{"compound": "substitutional Co on the Si sublattice at the Σ9 (221)[1-10] symmetric tilt boundary in fluorite CoSi2", "system": "number of solute atoms per unit GB area = 2.36 nm⁻²", "method": "LDA + Landauer transport", "remark": "the same calculation in r2SCAN missed its lab check on pure metals' clean boundaries; a lower, rearranged form isn't counted; what a magnetic solute adds depends strongly on the functional; the functionals differ on the solute's moment; may not be converged; its magnetic state is unsure", "RA_↑ [fΩ m²]": 5.30, "spin-down RA product [fΩ m²]": 5.30}
{"compound": "Co at the Σ3 (111)[1-10] symmetric tilt grain boundary (coherent twin) in fcc Ir", "system": "substituting for Ir, 1.3 solute atoms per nm²", "method": "LDA + Landauer transport", "remark": "the same calculation in r2SCAN missed its lab check on pure metals' clean boundaries; the functionals differ widely on the added resistance; what a magnetic solute adds depends strongly on the functional; may not be converged", "RA_↑ [fΩ m²]": 0.306, "spin-down RA product [fΩ m²]": 0.203}
{"compound": "Mn in place of Ti at the (101) twin boundary in C54-phase TiSi2", "system": "solute density 1.24 per nm², axis labels chosen so that a < b < c", "method": "LDA + Landauer transport", "remark": "the same calculation in r2SCAN missed its lab check on pure metals' clean boundaries; what a magnetic solute adds depends strongly on the functional; the functionals differ on the solute's moment; may not be converged; its magnetic state is unsure", "RA_↑ [fΩ m²]": 3.00, "spin-down RA product [fΩ m²]": 3.00}